Computed values

1. clean Cu(100), S atom (in F3S, which has no bond to the surface; bonded to 3 F) of reacted SF6 (split into F3S (with no bond to the surface) and 3 × F (on Cu)), coverage 0.99 per nm²: PBEsol ΔSCF on r²SCAN+rVV10 geometries (remark: its lab check passed, but had no case like this; other products may be lower; a charge-transfer final state, so the main line may lie higher) S 2p3/2 binding energy (referenced to the Fermi level, calibrated to one measured line) 168.30 eV
2. beta-N₄Si₃, magnesium-for-silicon substitution neighboring a hafnium-for-silicon substitution, net spin 0 μB at charge 0 and 1 μB at charge -1: HSE06 + one-dimensional multiphonon theory (remark: one vibration describes it poorly; other routes probably dominate; such values missed their lab check badly, and real capture can be far faster) direct non-radiative multiphonon capture cross-section for holes at 300 K, defect initially in charge state -1 7e-18 cm², direct non-radiative multiphonon capture cross-section for holes at 150 K, defect initially in charge state -1 7.2e-22 cm², direct non-radiative multiphonon capture cross-section for holes at 450 K, defect initially in charge state -1 1.8e-16 cm², nonradiative hole capture coefficient at 300 K, direct multiphonon emission, for a centre initially in charge state -1 8.1e-11 cm³/s, thermal activation energy of σ_p near 300 K, hole capture by the defect in charge state -1 0.25 eV
3. zinc-blende InP (F-43m), P on In's site next to a vacancy of In, charge -1, Cs symmetry, local vibrational mode: the 4th highest of 10 found about its light atoms, mostly of atoms other than the defect's P, in a phonon gap: r2SCAN meta-GGA (remark: its lab check passed, but had no case like this; further local modes may be missing) ω_harm 284 cm⁻¹
4. zinc-blende SiGe (F-43m), Au on Si's site, an ordered alloy, charge +1, spin 1, about C1 symmetry, nucleus: Ge with 3 Si at 2.38 to 2.42 Å and 1 Au at 2.50 Å, 2.5 Å from the atom with the most spin: HSE06 hybrid DFT (remark: the ground state is unsure; the isotropic part lacks core polarization) principal HFCC A(⁷³Ge), smallest in magnitude -6.51 MHz, intermediate-magnitude principal value of the ⁷³Ge hyperfine tensor -6.99 MHz, largest-magnitude principal value of the ⁷³Ge hyperfine tensor -22.3 MHz
5. (2×1)-reconstructed Ge(100) carrying one I on every dimer atom, etch step (*Ge)2(*GeI)GeI + H2O(g) → (*Ge)2GeI(OH) + *GeHI (H2O breaking the Ge-Ge dimer bond), 1.28 nm² cell: transition-state theory on rev-vdW-DF2//r²SCAN+rVV10 (remark: r2SCAN+rVV10 missed its lab check on barriers) log10 of the reaction rate per free site (s⁻¹) from the gas at 1 Torr and 25 °C -27.5, log10 of the reaction rate per free site (s⁻¹) from the gas at 1 Torr and 250 °C -14.8, log10 of the reaction rate per free site (s⁻¹) from the gas at 1 Torr and 600 °C -7.8, common logarithm of the elementary-step rate constant in s⁻¹ at 25 °C, referenced to the adsorbed state -20.6
6. ZrO₂(1̄11) (monoclinic, clean surface), surface Zr atom (bonded to 6 O, and to F of the adsorbate; 1.3 Å below the adsorbate-free surface's top heavy atom) beside reacted SiMe3F (split into C3H9Si (on O) and F (on Zr)), coverage 0.75 per nm²: PBEsol ΔSCF on r²SCAN+rVV10 geometries (remark: its lab check passed, but had no case like this; other products may be lower; less sure for a transition metal in a compound) Zr 3d5/2 core-level shift with respect to the substrate line 0.11 eV
7. 0.25 ML O(hcp)/Ru(0001)-(2×2), surface Ru atom (bonded to O and 9 Ru, and to Ni of the adsorbate; 1.1 Å below the adsorbate-free surface's top heavy atom; one of 3 alike) beside intact adsorbed NiCp2, coverage 0.99 per nm²: RPBE ΔSCF on r²SCAN+rVV10 geometries (remark: its lab check passed, but had no case like this; partly dissociated, with a bond stretched by over 18%) Ru 3d5/2 binding energy (referenced to the Fermi level, calibrated to one measured line) 280.08 eV, Ru 3d5/2 core-level shift with respect to the substrate line 0.09 eV
8. amorphous 1:1:2 indium-gallium-zinc oxide, Zn atom (bonded to 4 O; 3.08 Å from the defect) at interstitial H (charge +1; as a hydroxyl; nearest metals Ga at 2.4 Å, Zn at 2.5 Å, Ga at 2.7 Å, Zn at 2.8 Å and In at 2.9 Å): HSE06 on r²SCAN geometries (remark: such values missed their lab check; a learned potential made the glass) ⁶⁷Zn quadrupolar coupling constant C_Q 21.0 MHz
9. a shorted capacitor of wurtzite Al0.67Sc0.33N (0001) between Ru(0001) electrodes, 8 cation planes thick, ordered alloy with zigzag chains of the rarer cation, hcp Ru strained to fit the film, abrupt single-domain model, with 1 N added for each outermost cation at its top interface, polarized away from the top interface: RPBE on r²SCAN+rVV10 geometries (remark: not checked against measurements) change in the top electron barrier on going from the stoichiometric to the off-stoichiometric interface 0.94 eV
10. clean AlAs(110), reaction Si2H6(g) → SiH3* + SiH3* (dissociative adsorption; SiH3 goes to the Al atom and SiH3 to the As atom) at two bonded surface atoms (bare Al and bare As), 1.36 nm² cell: HSE06-D3(BJ)//r²SCAN+rVV10 (remark: not checked against measurements) energy of adsorption of the unreacted species (exothermic taken as negative) -1.00 eV, relative energy of the product (non-interacting reactants taken as zero) -1.27 eV
11. CdMg₃Te₄ (P4̄3m), nitrogen-for-tellurium substitution, an ordered alloy, in the growth that favours it most, with chemical potentials relative to the elements of -1.03 eV for N and -1.03 eV for Te: r²SCAN+rVV10 with HSE06 band edges + a polaron self-interaction correction (remark: not checked against measurements) energy of formation for net charge 0 with the electron chemical potential at the VBM 2.96 eV
12. MoPt2-type Pt₂W: r2SCAN meta-GGA (remark: not checked against measurements) ballistic conductance per unit area across the (111) plane 1.03 ×10¹⁵ S/m², orientation-averaged ballistic conductance per unit area 0.846 ×10¹⁵ S/m²
13. Si dangling bond backed by three C near the nitrided SiO₂/4H-SiC interface on the polar faces, 0.7 Å into the 4H-SiC from interface 1, the Si face, (0001), of 4H-SiC against nitrided SiO2, total charge -1, reaction: Si-H + H in a bond of the channel → bare Si + H2: HISS (remark: one path at one site in one model; the bonds that change differ from those named; only one step of a longer route, starting from an intermediate; the same calculation in HSE06 missed its lab check) barrier for the forward reaction 1.66 eV, reverse barrier 0.86 eV, E_FS − E_IS 0.80 eV
14. amorphous Ga-Zn oxide (Ga:Zn = 5:1), Ga atom (bonded to 3 O and 1 H; to 4 O without the defect; 1.74 Å from the defect) at an O vacancy holding one H (charge +1; as H on metal; the missing O was bonded to 2 Ga and 1 Zn; nearest metals Ga at 2.0 Å, Ga at 2.0 Å, Zn at 2.6 Å, Ga at 3.1 Å and Ga at 3.3 Å): HSE06 on r²SCAN geometries (remark: such values missed their lab check; a learned potential made the glass) ⁷¹Ga QCC (C_Q) 27.4 MHz
15. the gas-phase ligand exchange W(CH3)6 + Si2H6 → WH(CH3)5 + CH3SiH2SiH3: ωB97X-D3(BJ) entropy of the singlet transition state relative to the separated reactants at 298 K and 1 bar -198.1 J/(mol K), ZPE contribution to ΔH‡ relative to the separated reactants on the singlet surface 16.8 kJ mol⁻¹
16. amorphous 1:3:6 indium-gallium-zinc oxide, 13 non-hydroxyl O atoms (those within 4 Å of the defect) at interstitial H (charge +1; as a hydroxyl; nearest metals Ga at 2.4 Å, Ga at 2.5 Å, Zn at 2.8 Å, In at 3.4 Å and Zn at 3.5 Å): r2SCAN meta-GGA (remark: not checked against measurements; a learned potential made the glass; without the cell's charged background, about 0.2 eV higher per unit of positive charge) mean initial-state O 1s core-level shift (CLS) in binding energy vs. the same atoms without the defect 0.18 eV
17. gaseous SiCl4, name: silicon tetrachloride: binary-encounter-Bethe (BEB) theory on G0W0 levels//ωB97X-D3(BJ) (remark: not checked against measurements) total electron ionization cross section at 15 eV 1.51 Å², total electron ionization cross section at 20 eV 5.39 Å², total electron ionization cross section at 30 eV 10.7 Å², total electron ionization cross section at 50 eV 14.9 Å², total electron ionization cross section at 70 eV 15.6 Å², total electron ionization cross section at 100 eV 14.9 Å²
18. anatase O₂Ti (I4₁/amd), iron-for-titanium substitution, net spin 5 μB at charge -1 and 4 μB at charge -2: DD-r²SCAN (remark: the host also self-traps holes; such values missed their lab check) vertical PL energy, valence band hole captured by the defect at q = -2 3.27 eV
19. theta-Al₂O₃, magnesium-for-aluminum substitution neighboring a hafnium-for-aluminum substitution, charge +1, spin 1/2, on the Al site with 6 O at a mean 1.93 Å and the Al site with 6 O at a mean 1.93 Å, about C1 symmetry, nucleus: Mg with 6 O at 1.97 to 2.09 Å, part of the defect, 2.08 Å from the atom with the most spin: DD-PBE0 on HSE06 geometries (remark: HSE06, which gave the structure, may spread the hole too far) ²⁵Mg nuclear quadrupole coupling constant 7.74 MHz, Voronoi spin population of the atom -0.003 electrons
20. clean MgO(100) surface, N atom (bonded to 2 C and Si, and to Mg of the surface; one of 2 alike) of intact adsorbed SiMe2(NMe2)2, coverage 0.71 per nm²: r²SCAN ΔSCF on r²SCAN+rVV10 geometries (remark: its lab check passed, but had no case like this) N 1s core ionization energy (relative to the vacuum level of the surface with no adsorbate, calibrated using one experimental peak) 403.98 eV
21. Si-Si bond oxidation in an aqueous medium with HO₂⁻ as the oxidant (silicon represented by a SiF₃-SiH₃ cluster), 3 further explicit waters, etchant at 1 mol/L, multistep oxidation: ωB97M-V/SMD//B3LYP-D4 (remark: this method missed its lab check) Gibbs energy of the fourth transition state relative to the separated reactants (Si-O forms, Si-Si breaks, O-O breaks and H transfer, 25 °C) -15.4 kJ/mol
22. wurtzite AlN (P63mc), Be on Al's site next to Ge on Al's site, charge -1, spin 1/2, about Cs symmetry, nucleus: Al with 4 N at 1.89 to 1.91 Å, 2.94 Å from the atom with the most spin, mean of 2 alike, the higher in isotropic coupling's size of 2 such: HSE06 hybrid DFT (remark: this charge is never the stable one; the isotropic part lacks core polarization) ²⁷Al isotropic hyperfine coupling constant -9.83 MHz, ²⁷Al anisotropic hyperfine constant b (A∥ = a + 2b) 1.86 MHz
23. Ni (Fm-3m), Sn on Ni's site next to a vacancy of Ni, in the lowest form on its migration path: RPBE (remark: this method missed its lab check) lowest principal elastic dipole moment (positive sign: defect expands the lattice) 2.9 eV, P_2, elastic dipole tensor eigenvalue with P_1 ≤ P_2 ≤ P_3 (positive for expansion) 6.1 eV, P_1 (elastic dipole principal values ordered P_1 ≥ P_2 ≥ P_3, positive for dilatation of the crystal) 7.0 eV
24. Al₃GaP₄ (P4̄3m), magnesium in an interstitial position, an ordered alloy: r²SCAN with HSE06 band edges (remark: a lower state may be missing; such peaks were too low in GaN) emission peak energy for radiative hole capture in charge state 0 0.86 eV